First-principles data

SnHf$_{3}$O$_{8}$ (P3m1, trigonal) (+1% equibiaxial strain in (0001)) was studied in CHGNet 0.3.0+D3(BJ) (machine-learned potential), where its strain energy equals 1.142 meV atom⁻¹ and its average in-plane stress (tensile positive) equals 0.583 GPa. MnTe (P6$_{3}$/mmc, hexagonal) (+0.5% equibiaxial strain in (11$\bar{2}$0)) was studied in MACE-MPA-0 (machine-learned potential), where its strain energy equals 0.184 meV atom⁻¹ and its average in-plane stress (tensile positive) equals 0.246 GPa. SiSn (P3m1, trigonal) (+2% equibiaxial strain in (11$\bar{2}$0)) was studied in GFN1-xTB (tight binding), where its strain energy equals 6.686 meV atom⁻¹ and its average in-plane stress (tensile positive) equals 1.902 GPa. Zn3SeTe2 (P3m1) (-2% biaxial strain in the (0001) plane) was studied in SevenNet-0 (machine-learned potential), where its strain energy equals 5.853 meV atom⁻¹ and its average in-plane stress (tensile positive) equals -1.724 GPa.